r²SCAN predicts that Sc-substituted m-phase HfO2 (P21/c) with a Sc cation fraction of 6.25% and a compensating O-vacancy fraction of 1.56% (polar-phase (001) in-plane lattice, ε_∥ = +3%, this phase in its lowest-energy epitaxial orientation, single quasirandom Hf30Sc2O63 supercell) (remark: not checked against measurements) has a ⟨ε^S⟩, static relative permittivity of 18.0, an ε_r,⊥ (static, clamped), long axis and twofold axis in the film's plane of 19.5, an average ion-clamped dielectric constant ε_∞ of 4.50, a lowest principal low-frequency permittivity at constant strain, electronic plus ionic of 15.6, an intermediate principal static dielectric constant (strain-clamped) of 18.8 and a maximum principal value of the clamped static dielectric tensor (constant strain) of 19.6.
GGA-PBEsol predicts that rock-salt MgO with 4 Be for Mg in 16 formula units (one quasi-random cell, (111) film at +2% biaxial strain, space group P1, pseudocubic axes a ≤ b ≤ c, single domain at 0 K and fixed strain) (remark: the same calculation in r2SCAN+rVV10 missed its lab check; for one orientation of the dopants; r2SCAN+rVV10 misses the rise in permittivity seen in real (Be,Mg)O films) has an average static dielectric constant of 10.8, an out-of-plane static κ of 10.2, a static dielectric constant along a of 10.4, a static permittivity in the b direction of 10.9 and a static relative permittivity along the c axis of 11.1.
r²SCAN predicts that orthorhombic (oIII, Pca2_1) ZrO2 with 3.12% of its oxygen sites left vacant without charge compensation ((111) epilayer, biaxial strain ε_∥ = 0%, cell contents Zr32O62) (remark: not checked against measurements) has a ⟨ε^S⟩, static relative permittivity of 25.7, a through-thickness static dielectric constant at fixed strain of 25.9, an average ion-clamped dielectric constant ε_∞ of 5.49, a static relative permittivity ε_r along the long axis a at constant strain of 22.2, an ε_22(0), electronic plus ionic, at fixed strain of 27.6 and an ε_cc(0) at fixed strain, c being the polar axis of 27.3.
r2SCAN+rVV10 predicts that monoclinic (P21/c) Hf0.5Zr0.5O2 with Gd on 6.25% of the cation sites, Ga on 6.25% of the cation sites and compensating vacancies on 3.12% of the O sites (stress-free, one quasi-random Hf14Zr14Gd2Ga2O62 cell) has a ⟨ε^S⟩, static relative permittivity of 19.5, a lowest principal low-frequency permittivity at constant strain, electronic plus ionic of 16.3, an intermediate principal static dielectric constant (strain-clamped) of 20.8 and a maximum principal value of the clamped static dielectric tensor (constant strain) of 21.5.
r²SCAN gives (Sc, P) co-doped monoclinic HfO2 (P21/c) with 9.38% Sc and 9.38% P on the cation sites (stress-free, Hf26Sc3P3O64 SQS supercell, one configuration) a ⟨ε^S⟩, static relative permittivity of 17.3, a lowest principal low-frequency permittivity at constant strain, electronic plus ionic of 15.3, an intermediate principal static dielectric constant (strain-clamped) of 16.4 and a maximum principal value of the clamped static dielectric tensor (constant strain) of 20.1.
DFT-LDA gives perovskite CaTiO3 with 2 Y for Ti and 1 O vacancy in 8 formula units (lowest arrangement found, stress-free, space group P1, pseudocubic axes a ≤ b ≤ c, single domain at 0 K and fixed strain) (remark: the same calculation in r2SCAN+rVV10 missed its lab check; the cell is polar, so this may be a frozen ferroelectric's response; r2SCAN+rVV10 overestimates undoped CaTiO3's permittivity) an average static dielectric constant of 35.2, a static dielectric constant along a of 37.6, a static permittivity in the b direction of 45.6 and a static relative permittivity along the c axis of 22.4.
r²SCAN predicts that vacancy-compensated ZrO2:La (space group P42/nmc, 6.25 at.% La on a cation basis, 1.56% of O sites empty, dopants successively filling neighboring cation planes ⊥ b of the polar phase) (fully relaxed Zr30La2O63 supercell) (remark: the same calculation in r2SCAN+rVV10 missed its lab check; the tetragonal cell is distorted, and is tetragonal only on average) has a ⟨ε^S⟩, static relative permittivity of 47.3, a lowest principal low-frequency permittivity at constant strain, electronic plus ionic of 22.9, an intermediate principal static dielectric constant (strain-clamped) of 51.9 and a maximum principal value of the clamped static dielectric tensor (constant strain) of 67.0.
DFT-LDA predicts that Hf0.5Zr0.5O2 in the tetragonal P42/nmc phase (polar-phase (101) in-plane lattice, ε_∥ = +1%, this phase in its lowest-energy epitaxial orientation, single quasirandom Hf16Zr16O64 supercell) (remark: the same calculation in r2SCAN+rVV10 missed its lab check) has a ⟨ε^S⟩, static relative permittivity of 49.5, a static ε_zz at fixed strain, z along the film normal and the fourfold axis at about 45° to z of 39.3, a lowest principal low-frequency permittivity at constant strain, electronic plus ionic of 18.8, an intermediate principal static dielectric constant (strain-clamped) of 62.1 and a maximum principal value of the clamped static dielectric tensor (constant strain) of 67.5.
GGA-PBEsol gives vacancy-compensated Al-doped Pca2₁ HfO2, Al on 6.25% of cation sites and vacancies on 1.56% of O sites ((001)-oriented film at -2% biaxial strain, single Hf30Al2O63 special quasirandom structure) (remark: not checked against measurements) a ⟨ε^S⟩, static relative permittivity of 22.6, a through-thickness static dielectric constant at fixed strain of 25.9, an average ion-clamped dielectric constant ε_∞ of 5.05, a static relative permittivity ε_r along the long axis a at constant strain of 19.2, an ε_22(0), electronic plus ionic, at fixed strain of 22.5 and an ε_cc(0) at fixed strain, c being the polar axis of 25.9.
r2SCAN+rVV10 predicts that vacancy-compensated Sc-doped Pca2₁ Hf0.5Zr0.5O2, Sc on 12.5% of cation sites and vacancies on 3.12% of O sites ((111)-oriented film at 0% biaxial strain, single Hf14Zr14Sc4O62 special quasirandom structure) (remark: not checked against measurements) has a ⟨ε^S⟩, static relative permittivity of 28.5, a through-thickness static dielectric constant at fixed strain of 27.7, an average ion-clamped dielectric constant ε_∞ of 4.80, a static relative permittivity ε_r along the long axis a at constant strain of 20.3, an ε_22(0), electronic plus ionic, at fixed strain of 25.2 and an ε_cc(0) at fixed strain, c being the polar axis of 39.9.
DFT-LDA gives t-HfO2:Mn (P42/nmc) with 6.25% Mn on the cation sublattice and 3.12% charge-compensating V_O on the O sublattice (stress-free, Hf30Mn2O62 SQS supercell, one configuration) (remark: the same calculation in r2SCAN+rVV10 missed its lab check; the tetragonal cell is distorted, and is tetragonal only on average) a ⟨ε^S⟩, static relative permittivity of 27.3, a lowest principal low-frequency permittivity at constant strain, electronic plus ionic of 23.9, an intermediate principal static dielectric constant (strain-clamped) of 26.9 and a maximum principal value of the clamped static dielectric tensor (constant strain) of 31.0.
HSE gives t-ZrO2:Mn (P42/nmc) with 6.25% Mn on the cation sublattice and 3.12% charge-compensating V_O on the O sublattice (stress-free, Zr30Mn2O62 SQS supercell, one configuration) (remark: the same calculation in r2SCAN+rVV10 missed its lab check) a ⟨ε^S⟩, static relative permittivity of 41.9, a lowest principal low-frequency permittivity at constant strain, electronic plus ionic of 20.7, an intermediate principal static dielectric constant (strain-clamped) of 50.0 and a maximum principal value of the clamped static dielectric tensor (constant strain) of 55.1.
DFT-LDA gives polar orthorhombic Hf0.5Zr0.5O2 whose cation sites are 6.25% Al and 6.25% Gd, with 3.12% of the O sites vacant to compensate (stress-free, Hf14Zr14Al2Gd2O62 SQS supercell, one configuration) (remark: linear only in small fields) a ⟨ε^S⟩, static relative permittivity of 31.4, a static relative permittivity ε_r along the long axis a at constant strain of 21.5, an ε_22(0), electronic plus ionic, at fixed strain of 28.4 and an ε_cc(0) at fixed strain, c being the polar axis of 44.2.
r²SCAN gives t-HfO2:Ca (P42/nmc) with 6.25% Ca on the cation sublattice and 3.12% charge-compensating V_O on the O sublattice (polar-phase (111) in-plane lattice, ε_∥ = 0%, this phase in its lowest-energy epitaxial orientation, single quasirandom Hf30Ca2O62 supercell) (remark: the same calculation in r2SCAN+rVV10 missed its lab check; the tetragonal cell is distorted, and is tetragonal only on average) a ⟨ε^S⟩, static relative permittivity of 27.5, a static ε_zz at fixed strain, z along the film normal and the fourfold axis at about 55° to z of 27.2, a lowest principal low-frequency permittivity at constant strain, electronic plus ionic of 23.5, an intermediate principal static dielectric constant (strain-clamped) of 27.7 and a maximum principal value of the clamped static dielectric tensor (constant strain) of 31.2.
GGA-PBEsol gives P21/c-phase Hf0.75Zr0.25O2 with an uncompensated oxygen-vacancy concentration of 4.69% of oxygen sites (stress-free, Hf24Zr8O61 SQS supercell, one configuration) (remark: not checked against measurements) a ⟨ε^S⟩, static relative permittivity of 19.3, an average ion-clamped dielectric constant ε_∞ of 5.85, a lowest principal low-frequency permittivity at constant strain, electronic plus ionic of 15.7, an intermediate principal static dielectric constant (strain-clamped) of 20.0 and a maximum principal value of the clamped static dielectric tensor (constant strain) of 22.1.
DFT-LDA gives In- and Ta-codoped o-ZrO2 (Pca2₁), In at 12.5% and Ta at 12.5% of the cation sublattice (stress-free, Zr24In4Ta4O64 SQS supercell, one configuration) a ⟨ε^S⟩, static relative permittivity of 24.7, a static relative permittivity ε_r along the long axis a at constant strain of 21.7, an ε_22(0), electronic plus ionic, at fixed strain of 27.0 and an ε_cc(0) at fixed strain, c being the polar axis of 25.6.
r²SCAN gives tetragonal (P42/nmc) HfO2 with Gd on 6.25% of the cation sites and compensating vacancies on 1.56% of the O sites (clamped to the polar phase's (111) plane at -1% biaxial strain, in its own lowest orientation, one quasi-random Hf30Gd2O63 cell) (remark: the same calculation in r2SCAN+rVV10 missed its lab check; the tetragonal cell is distorted, and is tetragonal only on average) a ⟨ε^S⟩, static relative permittivity of 33.1, a static ε_zz at fixed strain, z along the film normal and the fourfold axis at about 55° to z of 28.2, a lowest principal low-frequency permittivity at constant strain, electronic plus ionic of 21.2, an intermediate principal static dielectric constant (strain-clamped) of 32.0 and a maximum principal value of the clamped static dielectric tensor (constant strain) of 46.1.
GGA-PBEsol predicts that P21/c-phase ZrO2 with an uncompensated oxygen-vacancy concentration of 4.69% of oxygen sites (fully relaxed Zr32O61 supercell) (remark: not checked against measurements; the gap is narrow, which makes responses unsure) has a ⟨ε^S⟩, static relative permittivity of 21.3, an average ion-clamped dielectric constant ε_∞ of 6.48, a lowest principal low-frequency permittivity at constant strain, electronic plus ionic of 17.2, an intermediate principal static dielectric constant (strain-clamped) of 22.4 and a maximum principal value of the clamped static dielectric tensor (constant strain) of 24.4.
r²SCAN predicts that polar orthorhombic (Pca21) ZrO2 with Ga on 3.12% of the cation sites and Ta on 3.12% of the cation sites (stress-free, one quasi-random Zr30GaTaO64 cell) has a ⟨ε^S⟩, static relative permittivity of 26.5, a static relative permittivity ε_r along the long axis a at constant strain of 21.8, an ε_22(0), electronic plus ionic, at fixed strain of 28.9 and an ε_cc(0) at fixed strain, c being the polar axis of 29.0.
DFT-LDA gives monoclinic (P21/c) Hf0.25Zr0.75O2 with Ca on 3.12% of the cation sites and compensating vacancies on 1.56% of the O sites (stress-free, one quasi-random Zr24Hf7CaO63 cell) a ⟨ε^S⟩, static relative permittivity of 18.7, a lowest principal low-frequency permittivity at constant strain, electronic plus ionic of 15.5, an intermediate principal static dielectric constant (strain-clamped) of 19.6 and a maximum principal value of the clamped static dielectric tensor (constant strain) of 21.2.
r2SCAN+rVV10 gives tetragonal (P42/nmc) HfO2 with Ni on 9.38% of the cation sites and compensating vacancies on 4.69% of the O sites (stress-free, one quasi-random Hf29Ni3O61 cell) (remark: this method missed its lab check; the tetragonal cell is distorted, and is tetragonal only on average) a ⟨ε^S⟩, static relative permittivity of 21.8, a lowest principal low-frequency permittivity at constant strain, electronic plus ionic of 20.6, an intermediate principal static dielectric constant (strain-clamped) of 22.1 and a maximum principal value of the clamped static dielectric tensor (constant strain) of 22.6.
r2SCAN+rVV10 gives t-Hf0.5Zr0.5O2:Y (P42/nmc) with 12.5% Y on the cation sublattice and 3.12% charge-compensating V_O on the O sublattice (polar-phase (111) in-plane lattice, ε_∥ = +2%, this phase in its lowest-energy epitaxial orientation, single quasirandom Hf14Zr14Y4O62 supercell) (remark: this method missed its lab check; the tetragonal cell is distorted, and is tetragonal only on average) a ⟨ε^S⟩, static relative permittivity of 29.2, a static ε_zz at fixed strain, z along the film normal and the fourfold axis at about 55° to z of 23.4, a lowest principal low-frequency permittivity at constant strain, electronic plus ionic of 21.8, an intermediate principal static dielectric constant (strain-clamped) of 27.6 and a maximum principal value of the clamped static dielectric tensor (constant strain) of 38.1.
DFT-LDA predicts that In-doped anatase TiO2 with 2 In substituting for Ti and 1 oxygen vacancy per 24 formula units (lowest arrangement found, stress-free, space group Pmm2, the ideal anatase cell's axes a ≤ b, single domain at 0 K and fixed strain) (remark: the same calculation in r2SCAN+rVV10 missed its lab check) has an average static dielectric constant of 41.9, a static dielectric constant along a of 57.7, a static permittivity in the b direction of 44.3 and a static relative permittivity along the c axis of 23.7.
r²SCAN gives Hf0.25Zr0.75O2, polar orthorhombic phase (Pca21) (stress-free, Zr24Hf8O64 SQS supercell, one configuration) a ⟨ε^S⟩, static relative permittivity of 24.7, a static relative permittivity ε_r along the long axis a at constant strain of 21.2, an ε_22(0), electronic plus ionic, at fixed strain of 26.9 and an ε_cc(0) at fixed strain, c being the polar axis of 26.0.